Within r2SCAN, trigonal LaScPt2Ga2 [P-3m1, No. 164] is found to have a worst-axis ρ0λ of 15.9 ×10⁻¹⁶ Ω m².

Within r2SCAN, AuIn6Sn2 [P-62m] is found to have a worst-axis ρ0λ of 13.7 ×10⁻¹⁶ Ω m².

orthorhombic CaIn4Ga2 [Cmmm, No. 65] was studied in r2SCAN, where its worst-axis ρ0λ equals 14.7 ×10⁻¹⁶ Ω m².

Within r2SCAN, Sc4MgPdCu2 [R-3m] is found to have a worst-axis ρ0λ of 18.1 ×10⁻¹⁶ Ω m².

Within r2SCAN, orthorhombic Hf2RuPt [Cmcm, No. 63] is found to have a worst-axis ρ0λ of 83.9 ×10⁻¹⁶ Ω m².

Within r2SCAN, hexagonal Ta2V3Mn [P63/mmc, No. 194] is found to have a worst-axis ρ0λ of 19.4 ×10⁻¹⁶ Ω m².

Within r2SCAN, monoclinic Ti2Ir3Zn2 [C2/m, No. 12] is found to have a worst-axis ρ0λ of 21.1 ×10⁻¹⁶ Ω m².

Within r2SCAN, orthorhombic HfTiAuN [Cmcm, No. 63] is found to have a worst-axis ρ0λ of 40.7 ×10⁻¹⁶ Ω m².

Within r2SCAN, tetragonal Sc2NiGe2 [P4/mbm, No. 127] is found to have a worst-axis ρ0λ of 31.3 ×10⁻¹⁶ Ω m².

monoclinic YHfRh [C2/m, No. 12] was studied in r2SCAN, where its worst-axis ρ0λ equals 36.0 ×10⁻¹⁶ Ω m² and its current spin polarization equals 5 %.

Within r2SCAN, tetragonal Zr4MoIn3 [P4/mmm, No. 123] is found to have a worst-axis ρ0λ of 84.9 ×10⁻¹⁶ Ω m².

tetragonal CaNi2Zn4 [I4/mmm, No. 139] was studied in r2SCAN, where its worst-axis ρ0λ equals 15.7 ×10⁻¹⁶ Ω m².

Within r2SCAN, Nb3VGa2C2 [P3m1] is found to have a worst-axis ρ0λ of 35.8 ×10⁻¹⁶ Ω m².

Ti5B2Sb [I4/mcm] was studied in r2SCAN, where its worst-axis ρ0λ equals 20.9 ×10⁻¹⁶ Ω m² and its current spin polarization equals 23 %.

monoclinic Ta3Nb2Mo [P21/m, No. 11] was studied in r2SCAN, where its worst-axis ρ0λ equals 9.80 ×10⁻¹⁶ Ω m².

Within r2SCAN, tetragonal Ti3ReRh2 [P4/mmm, No. 123] is found to have a worst-axis ρ0λ of 19.7 ×10⁻¹⁶ Ω m².

Within r2SCAN, tetragonal Ti2PtIn [P4/mmm, No. 123] is found to have a worst-axis ρ0λ of 20.6 ×10⁻¹⁶ Ω m².

Within r2SCAN, monoclinic Ca2Ag2Sn [C2/c, No. 15] is found to have a worst-axis ρ0λ of 58.4 ×10⁻¹⁶ Ω m².

Y6Si2C [P21/c] was studied in r2SCAN, where its worst-axis ρ0λ equals 65.0 ×10⁻¹⁶ Ω m² and its current spin polarization equals 43 %.

Within r2SCAN, monoclinic Hf2Cr4Zn3C3 [C2/c, No. 15] is found to have a worst-axis ρ0λ of 47.0 ×10⁻¹⁶ Ω m².

tetragonal HfIr2Si2 [I4/mmm, No. 139] was studied in r2SCAN, where its worst-axis ρ0λ equals 17.0 ×10⁻¹⁶ Ω m².

Within r2SCAN, trigonal InZrS2 [P-3m1, No. 164] is found to have a worst-axis ρ0λ of 44.6 ×10⁻¹⁶ Ω m².

Within r2SCAN, tetragonal TiVAl6 [P4/mmm, No. 123] is found to have a worst-axis ρ0λ of 33.6 ×10⁻¹⁶ Ω m².

trigonal FePd2 [P-3m1, No. 164] was studied in r2SCAN, where its worst-axis ρ0λ equals 13.5 ×10⁻¹⁶ Ω m² and its current spin polarization equals 21 %.